Simulation summary

formula & symmetry & system & theory & remark & result & measured \\
\hline
Mo$_3$S$_5$Se & P3m1 & neutral Se antisite on the S site (Se$_{S}$) (site 1 of 5), simulation box of 36 atoms & optB88-vdW & - & calculated widest gap in the density of states around E$_F$ 0.732 eV; calculated HOMO-LUMO gap 0.732 eV & - \\
CsHPtF$_6$ & C2 & neutral vacancy on the F sublattice (V$_{F}$) (site 3 of 3), simulation box of 36 atoms & hybrid DFT (HSE06) & - & calculated widest gap in the density of states around E$_F$ 2.235 eV; calculated HOMO-LUMO gap 2.188 eV; total spin moment m$_s$ of the cell 1 Bohr magnetons; maximum spin magnetic moment on a single atom 0.597 Bohr magnetons & - \\
BSiPN$_4$ & R3 & neutral vacancy on the N sublattice (V$_{N}$) (3-fold site), simulation box of 56 atoms & r²SCAN+rVV10 & doubtful & calculated widest gap in the density of states around E$_F$ 1.589 eV & - \\
LaYSc2O6 & Pmn21 & neutral O vacancy (site 4 of 4), 40-atom cell & hybrid DFT (HSE06) & - & calculated widest gap in the density of states around E$_F$ 3.593 eV; calculated HOMO-LUMO gap 2.156 eV & - \\
K$_3$Ni$_2$F$_7$ & I4/mmm & neutral vacancy on the F sublattice (V$_{F}$) (site 1 of 3), simulation box of 24 atoms & DFT (r2SCAN) & not the ground state & calculated widest gap in the density of states around E$_F$ 1.174 eV; calculated HOMO-LUMO gap 0.677 eV & - \\
Ga$_3$Al$_3$P$_4$As$_2$ & P$\bar{4}$m2 & - & hybrid DFT (HSE06) & - & calculated widest gap in the density of states around E$_F$ 2.094 eV; calculated HOMO-LUMO gap 2.094 eV & - \\
CaY2Se4 & P2/m & As substituting for Se (4-fold site), 1 in 16 & r²SCAN0 & - & calculated widest gap in the density of states around E$_F$ 1.955 eV; calculated HOMO-LUMO gap 1.955 eV; total spin moment m$_s$ of the cell 1 Bohr magnetons; maximum spin magnetic moment on a single atom 0.548 Bohr magnetons & - \\
Mg2Cd3S4Te & R3m & neutral Mg vacancy (next to 1 S and 3 Te), 40-atom cell & hybrid DFT (HSE06) & doubtful & calculated widest gap in the density of states around E$_F$ 0.995 eV; total spin moment m$_s$ of the cell 0.500 Bohr magnetons; maximum spin magnetic moment on a single atom 0.126 Bohr magnetons & - \\
RbNaPtF$_6$ & P312 & - & M06-SX & - & calculated widest gap in the density of states around E$_F$ 5.943 eV; calculated HOMO-LUMO gap 5.943 eV & - \\
Zn2SiO4-V & Imma & Ga substituting for Si, 1 in 4 & r²SCAN+rVV10 & doubtful & calculated widest gap in the density of states around E$_F$ 2.984 eV & undoped Zn2SiO4 (willemite, R-3): band gap 5.4 eV \\
Ag2HgBr4 & I-42m & Cl substituting for Br, 1 in 20 & hybrid DFT (HSE06) & - & calculated widest gap in the density of states around E$_F$ 2.551 eV; calculated HOMO-LUMO gap 2.551 eV & - \\
K$_2$ZnF$_4$ & I4/mmm & - & hybrid DFT (HSE06) & - & calculated widest gap in the density of states around E$_F$ 6.796 eV; calculated HOMO-LUMO gap 6.796 eV & - \\